[OFR2] TiTaFeCo (F-43m): electronic DOS in a window of about ±0.4 eV centered on the Fermi energy = 0.709 states/eV per atom, spin polarization around the Fermi energy = 59.00 %, largest on-site spin moment = 1.195 μB
[r2SCAN meta-GGA] Ta3MoC2 (P3m1), neutral vacancy on the Ta sublattice (site 2 of 3), simulation box of 24 atoms: mean outward displacement of first-shell atoms from the defect site = 0.008 Å, maximum host-atom displacement = 0.094 Å
[HSE06 hybrid DFT] silica (P6_222): lattice parameter along the a axis = 5.064 Å, lattice parameter c = 5.545 Å, ρ = 2.431 g/cm³, mean distance to the closest neighbouring atom = 1.608 Å, average distance from Si to its 4 nearest neighbors = 1.608 Å; vs experiment: a = 5.01, c = 5.47 Å (β-quartz, high-temperature phase), density = 2.53 g/cm³ (β-quartz, high-temperature phase)
[HSE06 hybrid DFT] FeIr2Rh, (100) film, about 8 Å thick ({110} on the underlying tetragonal axes), with Co for the outermost Fe: calculated band gap E_g = 0.00 eV
[MACE-MPA-0 (machine-learned potential)] Ba2GeBi5 (I4mm), neutral vacancy on the Bi sublattice (12-fold site), 32-atom cell, chemical potentials of the pure elements: E_f = 0.33 eV
[r2SCAN meta-GGA] W5Mo7 (C2/m), (100) facet, 6.7 Å thick film: mean distance to the closest neighbouring atom = 2.670 Å, vertical distance between the film's topmost and bottommost nuclei = 4.329 Å, shortest interatomic distance = 2.657 Å
[DFT (PBEsol)] BiCo2F9 (P321) (remark: not the ground state): electronic DOS in a window of about ±0.4 eV centered on the Fermi energy = 0.636 states/eV per atom, spin polarization around the Fermi energy = -62.11 %, largest on-site spin moment = 2.999 μB
[HSE06 hybrid DFT] Zr3Ta3Al2C4 (P3m1), neutral Al on the Zr site (site 3 of 3), 36-atom cell, chemical potentials of the pure elements (remark: doubtful: it includes the strain energy of another functional's geometry): E_f = 3.59 eV
[rMS-RPBEl] ScZr4Cu (P4/mmm): electronic DOS in a window of about ±0.2 eV centered on the Fermi energy = 1.205 states/eV per atom
[DFT (PBEsol)] Cu2ZrSSeTe (C2/m), (001) facet, 14.0 Å thick film: electron affinity χ = 4.10 eV
[DFT (PBEsol)] Al2MoO6 (P42/mnm): directionally averaged hole effective mass (harmonic mean) = 1.713 m_0, G_Hill = 125.8 GPa, Young's modulus E in the Hill approximation = 318.0 GPa, C11 = 303.8 GPa, C12 = 196.9 GPa
[r2SCAN meta-GGA] Au2Cu2Sn (P4/mbm), (100) facet, 6.9 Å thick film: calculated band gap E_g = 0.00 eV